{"compound": "Co8Ru", "space_group": "I4/mmm", "method": "GGA-PBEsol", "remark": "doubtful", "extinction coefficient at 589 nm": 4.667, "extinction coefficient at 193 nm": 1.963}
{"compound": "C2CoHf", "space_group": "P4/nmm", "method": "r²SCAN", "remark": "doubtful: two programs disagree under PBEsol", "extinction coefficient at 589 nm": 2.413, "extinction coefficient at 193 nm": 2.134}
{"compound": "BCo", "space_group": "Pnma", "method": "GGA-PBEsol", "remark": "doubtful: two programs disagree under PBEsol", "extinction coefficient at 589 nm": 3.893, "extinction coefficient at 193 nm": 1.972}
{"compound": "Ge2SiTa2Ti3Zr", "space_group": "Amm2", "method": "GGA-PBEsol", "remark": "doubtful: two programs disagree under PBEsol", "extinction coefficient at 589 nm": 3.369}
{"compound": "InGa3PSb3", "space_group": "Amm2", "system": "+1.5% biaxial strain in the (100) plane", "method": "GGA-PBEsol", "remark": "doubtful", "extinction coefficient at 589 nm": 1.625}
{"compound": "SrRhHgGa2", "space_group": "P4/mmm", "method": "GGA-PBEsol", "remark": "doubtful: two programs disagree under PBEsol", "extinction coefficient at 589 nm": 2.646}
{"compound": "Ga3Hf2", "space_group": "Cmcm", "method": "GGA-PBEsol", "remark": "doubtful: two programs disagree under PBEsol", "extinction coefficient at 589 nm": 2.700}
{"compound": "AsBiS3Se2Sn2", "space_group": "Cm", "method": "SG4", "remark": "doubtful", "extinction coefficient at 589 nm": 3.427}
{"compound": "As3BiGaIn3", "space_group": "P4/mmm", "method": "r²SCAN", "remark": "doubtful: two programs disagree under PBEsol", "extinction coefficient at 589 nm": 4.692}
{"compound": "CdPb3Se4", "space_group": "Amm2", "method": "HSE", "remark": "doubtful", "extinction coefficient at 589 nm": 0.893}
{"compound": "Bi3SbSe2Te4", "space_group": "Pm", "method": "r²SCAN+rVV10", "remark": "doubtful", "extinction coefficient at 589 nm": 3.024}
{"compound": "alpha-Cr", "system": "+1% biaxial strain in the (001) plane, other dimensions held", "method": "GGA-PBEsol", "remark": "doubtful: two programs disagree under PBEsol", "extinction coefficient at 589 nm": 4.162, "extinction coefficient at 193 nm": 1.606}
{"compound": "Hf3GeO", "space_group": "Cmcm", "method": "GGA-PBEsol", "remark": "doubtful: two programs disagree under PBEsol", "extinction coefficient at 589 nm": 2.732, "extinction coefficient at 193 nm": 1.883}
{"compound": "FeSi2Ti2", "space_group": "C2/m", "system": "-3% biaxial strain in the (001) plane", "method": "GGA-PBEsol", "remark": "doubtful: two programs disagree under PBEsol", "extinction coefficient at 589 nm": 2.966}
{"compound": "Cd3HgS3Se", "space_group": "P4/mmm", "method": "LAK", "remark": "doubtful", "extinction coefficient at 589 nm": 0.263}
{"compound": "Mo2N", "space_group": "I4_1/amd", "system": "+2.4% uniaxial strain along [110]", "method": "GGA-PBEsol", "remark": "doubtful: two programs disagree under PBEsol", "extinction coefficient at 589 nm": 3.698, "extinction coefficient at 193 nm": 2.533}
{"compound": "HfZrSnS3Se3", "space_group": "Cm", "method": "HSE06+D3(BJ)", "remark": "doubtful", "extinction coefficient at 589 nm": 0.450}
{"compound": "F6IrK", "space_group": "R-3m", "method": "GGA-PBEsol", "extinction coefficient at 589 nm": 0.001}
{"compound": "AgCoRu", "space_group": "Pmm2", "method": "r²SCAN", "remark": "doubtful: two programs disagree under PBEsol", "extinction coefficient at 589 nm": 4.697, "extinction coefficient at 193 nm": 1.931}
{"compound": "GeNiV", "space_group": "P-6m2", "system": "+4.5% shear strain between [0001] and [1-100]", "method": "GGA-PBEsol", "remark": "doubtful: two programs disagree under PBEsol", "extinction coefficient at 589 nm": 2.595}
{"compound": "Ta2HfVC3", "space_group": "Cm", "method": "GGA-PBEsol", "remark": "doubtful: two programs disagree under PBEsol", "extinction coefficient at 589 nm": 2.966, "extinction coefficient at 193 nm": 2.221}
{"compound": "MoO6Sn2", "space_group": "P4_2/mnm", "method": "r²SCAN", "remark": "doubtful: two programs disagree under PBEsol", "extinction coefficient at 589 nm": 0.038}
{"compound": "MnTiW2", "space_group": "P4/nmm", "method": "r²SCAN", "remark": "doubtful: two programs disagree under PBEsol", "extinction coefficient at 589 nm": 3.347, "extinction coefficient at 193 nm": 3.092}
{"compound": "Cr7Sn", "space_group": "Pm-3", "method": "r²SCAN", "remark": "doubtful: two programs disagree under PBEsol", "extinction coefficient at 589 nm": 4.364}